rev-vdW-DF2 run on MnSe8W3 [R-3m, #166] finished: formation energy = -0.30 eV per atom
PBEsol run on L12 AgCu3 (remark: without LO-TO splitting) finished: highest zone-center phonon frequency = 233 cm⁻¹
revTPSS run on C6H6N2OTe2 [P21] (remark: doubtful: it includes the strain energy of another functional's geometry) finished: formation energy = 0.08 eV per atom
PBEsol run on CuRu4 [Immm, #71], (001) in-plane biaxial strain of +2.4%, no out-of-plane cell relaxation finished: density of states within about 0.2 eV of the Fermi level = 1.103 states/eV per atom, energy relative to the unstrained cell = 31.46 meV/atom, mean in-plane stress, positive in tension = 15.19 GPa
PBEsol run on Ge5SeSnTe5 [Cm, #8] finished: formation energy = -0.14 eV per atom
r2SCAN run on V4C3 [R-3m] finished: formation energy = -0.63 eV per atom
r2SCAN+rVV10 run on Pt2Se8TaV [P-1, #2] finished: formation energy = -0.59 eV per atom
SOGGA run on Fe5MnNi2 [I4/mmm, #139] finished: net magnetic moment = 2.09 μB per atom
r2SCAN run on Hf3O8Zr [Pm, #6] finished: volume = 9.9 Å³ per atom
PET-OMat-S (machine-learned potential) run on Au2CuSn4 [C2/m, #12] finished: volume = 23.6 Å³ per atom
HSE06 run on LaCmBr3Cl3 [P-6, #174], uniaxial strain ∥ [11-20]: -1.5% finished: largest spin moment on one atom = 6.788 μB
HSE06 run on Ga4HfNb2 [Immm, #71] finished: volume = 16.8 Å³ per atom
PBEsol run on Ag4In3Sn3 [P2/c] finished: density of states within about 0.4 eV of the Fermi level = 0.388 states/eV per atom
r2SCAN+rVV10+SOC run on Cd6SrZn4 [P-6m2, #187] finished: density of states within about 0.4 eV of the Fermi level = 0.270 states/eV per atom
PBEsol run on C3Mn4O [Cmmm, #65] finished: density of states within about 0.2 eV of the Fermi level = 0.491 states/eV per atom, spin polarisation near the Fermi level = 22.53 %, shear modulus (Hill average) = 130.1 GPa, Young's modulus (Hill average) = 335.1 GPa, largest spin moment on one atom = 2.356 μB, Poisson's ratio (Hill average) = 0.288
MACE-MPA-0 (machine-learned potential) run on FeCu2Al4 [I4/mmm] finished: elastic Debye temperature = 500.9 K
r2SCAN run on CrNbO3 [R-3c, #167] finished: volume = 11.6 Å³ per atom
PBEsol+DMFT run on CuIn4O7 [C2/m, #12], external pressure of 16 GPa finished: largest lasting moment of a d shell in the paramagnet = 0.739 μB, largest instantaneous moment of a d shell = 0.900 μB
SCAN+rVV10 run on BaMgAsH [P4/nmm] finished: formation energy = -0.97 eV per atom
AM05 run on BaAuP [I-4m2] finished: density of states within about 0.2 eV of the Fermi level = 0.151 states/eV per atom
MACE-MPA-0 (machine-learned potential) run on Ba4Fe [Pm-3m, #221] finished: bulk modulus = 12 GPa
EAM (force field) run on AuCu3Pd [C2/c, #15] finished: shear modulus (Hill average) = 28.97 GPa, Young's modulus (Hill average) = 80.73 GPa, Poisson's ratio (Hill average) = 0.393, longitudinal speed of sound in a polycrystal = 3.693 km/s, transverse speed of sound in a polycrystal = 1.548 km/s, elastic Debye temperature = 218.5 K
PBEsol+D3(BJ) run on AlCuGaLiSe4 [Aem2, #39] finished: mean electron effective mass = 0.13 electron masses
rMGGAC run on MoPd2 [I4/mmm, #139] finished: calculated band gap = 0.00 eV